Computed values

We ran TASK on a V_As–F pair near the Al2O3/In0.5Ga0.5As(001) heterointerface, cation-terminated substrate (depth 7.9 Å in In0.5Ga0.5As from interface 1, upper cation-terminated In0.5Ga0.5As(001)/Al2O3 interface) (remark: one site in one model; one charge is only metastable; the same calculation in HSE06 missed its lab check) and found that its transition level above valence band of In0.5Ga0.5As (+1/0) is -0.25 eV.